Computed values

compound  symmetry  system  functional  remark  result
bare Si(100), with buckled dimers (p(2×2))  -  reaction SiH2Cl2 → SiH2Cl* + Cl* (dissociative adsorption), 1.18 nm² cell  r2SCAN+rVV10  not checked against measurements  adsorption energy before reaction (negative if bound) -0.47 eV; reaction energy (from the separated reactants to the product) -2.35 eV; reaction energy (from the separated reactants to the product, at the best site found) -2.41 eV
aqueous cleavage of the Si-H bond of SiH2(NH2)-H (a cluster model of hydrogen-rich nitride or polysilazane) by F⁻  -  microsolvated by 3 extra waters, 1 mol/L etchant, associative route  ωB97M-V/SMD//B3LYP-D4  this method missed its lab check  electronic energy of the third intermediate relative to the separated reactants (adduct) -51.3 kJ/mol; electronic energy of the fourth transition state relative to the separated reactants (Si-H breaks) 3.7 kJ/mol; electronic energy of the fourth intermediate relative to the separated reactants (with the bond broken and a new group on the center) -32.3 kJ/mol; electronic energy of the fifth transition state relative to the separated reactants (2 H transfers) -16.3 kJ/mol; electronic energy of the product complex relative to the separated reactants -98.2 kJ/mol
CH3-functionalized α-cristobalite SiO2(101) with 4.9 Si–CH3 sites/nm²  -  F atom (bonded to Si of the surface) of reacted ClF3 (split into ClF (with no bond to the surface), CH3F (with CH3 from the slab, with no bond to the surface) and F (on Si)), coverage 0.61 × 10¹⁴ cm⁻²  PBEsol ΔSCF on r2SCAN+rVV10 geometries  not checked against measurements; other products may be lower  core-level F 1s binding-energy shift (relative to F bonded to Cl in gaseous ClF3, a mean over 3 such atoms) -1.43 eV
gallium zinc oxide (amorphous, 2 Ga per 1 Zn)  -  O atom (bonded to 2 Ga and 2 Zn at 1.86 to 2.14 Å), sample 5, generated by quenching, no defect introduced  DFT (r2SCAN)  such values missed their lab check; a learned potential made the glass  quadrupole coupling C_Q of ¹⁷O 1.77 MHz; field-gradient asymmetry η 0.51
gas-phase dissociative electron attachment e⁻ + InMe2(OAc) → InMe2 + OAc⁻  -  -  CCSD(T)//ωB97X-D3(BJ)  not checked against measurements  thermochemical threshold energy at 0 K 1.46 eV
added Ni atom in a-SiBCN (8% H)  -  for q = +1, averaged over cells with only the lowest-energy site of each counted  DFT (r2SCAN)  the glass is a bond-switching model; the guest binds to a flaw of the glass in some cells; charge or spin leaves the guest in some cells  Bader charge of Ni 0.27 e; net spin moment 1 μB
bare GaAs(110)  -  reaction NH3 → NH2* + H* (dissociative adsorption), 1.35 nm² cell  HSE06-D3(BJ)//r2SCAN+rVV10  not checked against measurements  adsorption energy before reaction (negative if bound) -1.35 eV; reaction energy (from the separated reactants to the product) 0.27 eV; reaction energy (from the separated reactants to the product, at the best site found) -0.19 eV
the gas-phase ion-pair formation e⁻ + Co(CO)2(NO)(SMe2) → Co(CO)(NO)(SMe2)⁻ + CO⁺ + e⁻  -  -  PBE0-D3(BJ)//ωB97X-D3(BJ)  not checked against measurements  thermochemical threshold energy at 0 K 14.70 eV
rhombohedral barium titanate  -  Na dopant on a Ti site  DD-RSH-CAM  a further charge may be stable  highest stable charge 1 e; lowest stable charge -3 e
diffusion of the pair of substitutional Cl and a vacancy on Si sites along the coincidence interface of Si-terminated NiSi2(111) with Ti-terminated TiN(111)  -  7:12 surface unit cells, twist angle 10.9°, in-plane strain in TiN of -2.8% and -2.8%  DFT-PBEsol  the same calculation in r2SCAN missed its lab check; an idealized interface  segregation energy from the same defect in bulk NiSi2 (negative if bound) -0.89 eV
monoclinic hafnium oxide  -  Lu-Y pair (Lu_{Hf}–Y_{Hf}), charge -1, spin 1/2, about C1 symmetry, nucleus: O with 3 Hf at 2.05 to 2.16 Å, 2.65 Å from the atom with the most spin  hybrid DFT (HSE06)  this charge is never the stable one  principal ¹⁷O hyperfine value (smallest in size) -1.10 MHz; principal ¹⁷O hyperfine value (middle in size) -1.54 MHz; principal ¹⁷O hyperfine value (largest in size) -44.4 MHz; core-polarization part of the isotropic ¹⁷O hyperfine coupling 12.1 MHz
TaIr  Pmma  (100) top surface, current in that plane and perpendicular to [010], single crystal with fully diffuse surfaces  PBEsol + a Boltzmann size-effect model  not checked against measurements; its bulk resistivity comes from a calculation that missed its lab check; the lattice has imaginary phonons at 295 K in one or more functionals  thin-film resistivity at 295 K (5 nm thick) 32.1 μΩ cm; thin-film resistivity at 295 K (10 nm thick) 28.9 μΩ cm; thin-film resistivity at 295 K (20 nm thick) 27.4 μΩ cm
monoclinic ZrO2  P21/c  Nb on Zr's site next to Sr on Zr's site, charge -2, spin 1/2, about C1 symmetry  hybrid DFT (HSE06)  -  net spin on all the Nb atoms 0.75 electrons; net spin on all the O atoms 0.19 electrons; net spin on all the Sr atoms 0.00 electrons; net spin on all the Zr atoms 0.06 electrons
rhodium (Rh)  Fm-3m, no. 225  cleavage fracture along a (111) sheet of H_i defects, H coverage of the plane 15.99 atoms nm⁻² or 1 per primitive 1×1 cell, no net cell charge, cleavage through a 2.19 Å interlayer gap  DFT (r2SCAN)  -  change in the relaxed work of separation per H atom (its segregation energy from the crystal to the new surface, negative if it embrittles) -0.79 eV; relative change in the relaxed work of separation (from the pure crystal's) -44.5 %
ordered Mg0.25Zn0.75Se  P-43m, no. 215  Mo interstitial, chemically ordered alloy  G0W0@r2SCAN + r2SCAN relaxation energies  a lower state may be missing; less sure for a partly filled d or f shell; the host's gap may be too narrow; not converged with the cell's size; not checked against measurements  transition level above valence band (+1/0) 2.52 eV
Ga–N bond cleavage in GaF2(H2O)-NHGa(OH)2(H2O) (a cluster model of GaN) by F⁻ in aqueous solution  -  3 additional explicit H₂O, etchant at 1 mol L⁻¹, path starting with binding of the new group at the metal center  ωB97M-V/SMD//B3LYP-D4  this method missed its lab check; the metal has fewer neighbors than in many solids, so may react far more easily than its film; the metal may hold too few waters; ωB97M-V's barriers on metals are below measured ones; forms with a further bridge, which can be much lower, were left out  Gibbs energy barrier at 25 °C (largest rise from the reactants or any minimum reached first) 60.6 kJ/mol; log10 of the Eyring rate per bond in s⁻¹ (25 °C, 1 mol/L of etchant) 2.2
SiH3N(CH3)2 adsorbed on Si-terminated PtSi(011) (axes b < a < c) precovered with 3.8 CH2CHCH2 per nm²  -  supercell area of 1.58 nm²  rev-vdW-DF2  this method missed its lab check on clean surfaces; it binds differently on the clean surface  change in adsorption energy from the clean surface (positive if weaker) 0.94 eV
Ti2CN  I41/amd  Zn on C's site, an ordered alloy  optB86b-vdW on r2SCAN geometries  not checked against measurements  solution energy (against bulk Zn and diamond) 4.60 eV
gallium zinc oxide (amorphous, 1 Ga per 5 Zn)  -  Ga atom (bonded to 4 O at 1.82 to 1.88 Å), sample 4, generated by quenching, no defect introduced  DFT (r2SCAN)  such values missed their lab check; a learned potential made the glass  quadrupole coupling C_Q of ⁷¹Ga 9.6 MHz; field-gradient asymmetry η 0.47
rutile GeO2  P42/mnm  Ru on Ge's site, charge +1, spin 3/2, about D2h symmetry, nucleus: Ge with 6 O at 1.87 to 1.95 Å, 3.48 Å from the atom with the most spin, mean of 4 alike  r2SCAN on HSE06 geometries  the sign means little, as η is near 1  quadrupole coupling eQVzz/h of ⁷³Ge 18.2 MHz
aqueous conversion of [In(C3H7NO2)(OH)(H2O)4]²⁺ (octahedral, singlet, ligand bound by 1 carboxyl O, protonated at amine N) to [In(C3H6NO2)(H2O)4]²⁺ (octahedral, singlet, ligand bound by 1 amine N and 1 carboxyl O)  -  balanced by liquid water; ligand, in any protonation state: L-alaninate  ωB97M-V/SMD//B3LYP-D4 with no outer waters  not checked against measurements  standard Gibbs energy change at 25 °C -4.9 kJ/mol
elementary step cyclo[CCCH2CH2CCHCH2CH]* + O* -> cyclo[CCCH2CH2CCCH2CH]* + OH* on the Ir(100) surface  -  -  rev-vdW-DF2  -  C-H distance in the transition state (breaking bond) 1.46 Å; H-O distance in the transition state (forming bond) 1.26 Å; magnitude of the transition state's imaginary frequency (rigid slab) 1826 cm-1; net Bader charge on the adsorbate in the transition state -1.15 e; zero-point correction to the forward barrier -0.16 eV
solid Lu(C9H15O2)3(phen) (C9H15O2 has SMILES CC(C)C(=O)C=C([O-])C(C)C)  -  hypothetical molecular crystal isostructural with its dysprosium counterpart, space group P21/c, 4 formula units per primitive cell  rev-vdW-DF2  -  mean Lu-O bond length 2.259 Å; mean Lu-N bond length 2.504 Å; shortest intermolecular C-H contact 2.59 Å; shortest intermolecular O-H contact 2.41 Å; shortest intermolecular C-C contact 3.28 Å
gaseous Mg(NH2)(NHtBu)  -  name: amido(tert-butylamido)magnesium  binary-encounter-Bethe (BEB) theory on Hartree-Fock orbitals with an ωB97M-V threshold  this method missed its lab check  peak total electron-impact ionization cross section 18.5 Å²
amorphous Ta2O5 surface bearing 4.7 OH groups per nm²  -  reaction O-Ta(NtBu)(NEt2)2* + H2O → O-Ta(NtBu)(NEt2)(OH)* + HNEt2 (co-reactant's ligand exchange; following O-H* + Ta(NtBu)(NEt2)3 → O-Ta(NtBu)(NEt2)2* + HNEt2; the grafted Ta is bonded to one O of the surface), 1.27 nm² supercell  r2SCAN+rVV10  not checked against measurements; one patch of a glass that a learned potential made; the starting surface has a lower form  adsorption energy before reaction (negative if bound) -0.78 eV; reaction energy (from the separated reactants to the separated products) -0.38 eV; reaction energy (from the separated reactants to the adsorbed products, before desorption) -1.24 eV; desorption energy of the gaseous product 0.86 eV
zinc-blende InP  F-43m  C on P's site next to a vacancy of P, charge +2, atom: C with 4 In at 2.17 to 2.27 Å, part of the defect  HSE06 ΔSCF on r2SCAN geometries  such values missed their lab check; one k-point can split like atoms by about 0.3 eV  core-level C 1s binding-energy shift (relative to C on P's site at charge -1) 0.85 eV
bare a-Al2O3  -  C atom (in C5H7O2; bonded to 3 H and C; one of 2 alike) of reacted acetylacetone (enol) (split into C5H7O2 (on Al) and H (on O)), coverage 0.90 × 10¹⁴ cm⁻²  r2SCAN+rVV10  one small patch, and a learned potential made the glass; other products may be lower  shortest bond length C-H 1.09 Å; longest bond length C-H 1.10 Å; bond length C-C 1.49 Å; height above the adsorbate-free surface's top heavy atom 1.7 Å
F adatom on Si-precovered (17.7 per nm²), Si-terminated Mo3Si(110)  -  supercell area of 1.35 nm²  optB88-vdW//rev-vdW-DF2  the same calculation in rev-vdW-DF2 missed its lab check on clean surfaces; the search may have missed a lower arrangement of the layer  adsorption energy (negative if bound) -5.36 eV; change in adsorption energy from the clean surface (positive if weaker) -0.28 eV
glassy Zr2Al2O7  -  one triplet O2 molecule, closest guest–host pair O···Al at 1.89 Å, in one cell's bottleneck centred 1.18 Å from the nearest atom of the glass without the guest  r2SCAN on r2SCAN+rVV10 geometries  not checked against measurements; a learned potential made the glass; bonds of the glass change; the search can miss sites where the gas takes an electron or reacts; for the intact gas, which may also react with the glass; the gas is partly an ion, which semilocal DFT favours; some of the gas's spin passes to the glass; a lower path may be missing  barrier to permeation (highest point of the easiest path through the glass, relative to the free gas) 5.35 eV; barrier to diffusion (highest point of the easiest path through the glass, relative to the lowest site) 3.46 eV
amorphous Ga-Zn oxide (Ga:Zn = 5:1)  -  Ga atom (neighbours O at 1.84, 1.84 and 1.88 Å; H at 1.55 Å; nearest metal Zn at 3.01 Å; 1.55 Å from the defect) at an O vacancy with one H 3.9 Å away (charge -1; as H on metal; the missing O was bonded to 2 Ga and 2 Zn; the metals nearest to the vacant site are Ga at 1.4 Å, Ga at 1.7 Å, Ga at 2.1 Å, Ga at 3.0 Å and Ga at 3.6 Å)  DFT (r2SCAN)  such values missed their lab check; a learned potential made the glass; metals trap two of the electrons; the sign means little, as η is near 1  quadrupole coupling C_Q of ⁷¹Ga 20.6 MHz; field-gradient asymmetry η 0.91
Si–N bond scission in aqueous Si(NH2)3-NHBH2, a molecular model of SiBN, by H2O with the aid of H3PO4  -  microsolvated by 3 extra waters, 1 mol/L etchant, associative route  ωB97M-V/SMD//B3LYP-D4  this method missed its lab check; in ωB97M-V/SMD it lies below a neighboring minimum, so is no barrier from that side  Gibbs energy of the third transition state relative to the separated reactants (H transfer, 25 °C) -53.5 kJ/mol
product complex of the gas-phase protolysis Rh(EtCp)(chd) + PH3 → Rh(PH2)(chd) + EtCpH  -  singlet; EtCpH: 1-ethylcyclopentadiene, chd: 1,3-cyclohexadiene  PBE0-D3(BJ)//ωB97X-D3(BJ)  not checked against measurements  enthalpy at 298 K relative to the separated reactants 28.8 kJ/mol